DFT results

We ran rev-vdW-DF2 on CCHCC adsorbed on Mo(110) (remark: this method missed its lab check) and found that its E_f (vs. CH4(g), H2(g)) is 3.67 eV.

When CCHCHCCHC adsorbed on Ru(0001) is calculated with optB88-vdW//rev-vdW-DF2 (remark: the same calculation in rev-vdW-DF2 missed its lab check), the E_f (vs. CH4(g), H2(g)) is 5.50 eV.